{"formula": "TlLi3", "sg": "Fm-3m", "case": "ε_biax = -0.5% in the (111) plane", "xc": "HSE06", "remark": "without LO-TO splitting", "maximum zone-center phonon frequency (no LO-TO splitting) [1/cm]": 349}
{"formula": "scheelite-type BaWO4", "sg": "I41/a", "case": "+3.6% shear strain between [110] and [001]", "xc": "HLE17", "calculated band gap [eV]": 4.9}
{"formula": "ZnRh2Ru", "sg": "I-4m2", "xc": "r2SCAN", "cell volume per atom [Å³/atom]": 14}
{"formula": "InPdSb", "sg": "P4/nmm", "xc": "HSE06", "calculated band gap [eV]": 0.0}